DFT results

* (100) BaAu$_{2}$ surface (space group I4$_{1}$/amd, no. 141), slab thickness = 8.9 Å: PBEsol E$_{surf}$ 0.74 J/m2
* CdHgZn$_{2}$Te$_{4}$ (space group Cm, no. 8): PBEsol bulk elastic modulus 45 GPa
* Cr2NbMoN4 (space group P3m1): HSE06 density of electronic states g(E) within roughly 0.4 eV on either side of the Fermi level 0.368 states/eV per atom
* Pd4Pt5 (space group I4/mmm): PBEsol density of electronic states g(E) within roughly 0.4 eV on either side of the Fermi level 1.605 states/eV per atom, shear modulus (VRH average) 66.71 GPa, Hill Young's modulus E$_{H}$ 183.9 GPa, elastic constant C$_{11}$ 350.5 GPa, elastic constant C$_{12}$ 183.0 GPa, elastic constant C$_{13}$ 221.4 GPa
* Hf$_{4}$Zr$_{2}$C$_{5}$ (space group R-3m, no. 166), scandium atom occupying a hafnium lattice site (Sc$_{\mathrm{Hf}}$) (site 1 of 2), 1/12 substitution: HSE06 substitutional energy -0.39 eV
* Co$_{2}$Ni, (001) thin film, t$_{film}$ ≈ 10 Å, surface ∥ parent {100}_cubic: PBEsol (remark: doubtful) degree of spin polarisation around E$_{F}$ -80.33 %
* In4AlPAs4 (space group I-4m2): r²SCAN+D3(BJ)-ATM electron effective mass m* 0.05 m_0
* Pt$_{4}$Ag (space group C2/m, no. 12): EAM (force field) shear modulus (VRH average) 55.16 GPa, Hill Young's modulus E$_{H}$ 152.3 GPa, elastic constant C$_{11}$ 337.0 GPa, elastic constant C$_{12}$ 200.3 GPa, elastic constant C$_{13}$ 159.5 GPa, elastic constant C$_{33}$ 248.1 GPa
* Sr4CrFeO6 (space group C2/m): MACE-MPA-0 (machine-learned potential) (remark: not the ground state) shear modulus (VRH average) 46.60 GPa, Hill Young's modulus E$_{H}$ 117.4 GPa, ω$_{max}$(Γ) of the simulation cell 457.8 cm^-1, Poisson's ratio (Hill) 0.260, aggregate compressional wave velocity V$_{P}$ 5.411 km s⁻¹, polycrystalline transverse sound velocity 3.082 km s⁻¹
* LaFeCoB$_{2}$ (space group I-4m2, no. 119), neutral iron vacancy defect (Vac$_{\mathrm{Fe}}$), 25-atom supercell: r²SCAN+rVV10 density of electronic states g(E) within roughly 0.4 eV on either side of the Fermi level 0.561 states/eV per atom
* V2Se3 (space group Cm), Ti substituting for V (site 2 of 3), 1 in 12: vdW-DF2 (remark: doubtful: it includes the strain energy of another functional's geometry) substitutional energy -3.20 eV
* TiMoNi2Al4 (space group Pmm2), neutral Al vacancy (next to 4 Al, 2 Mo, 6 Ni and 2 Ti), 32-atom cell: r2SCAN average outward displacement of the defect's nearest neighbors 0.005 Å, maximum host-atom displacement 0.138 Å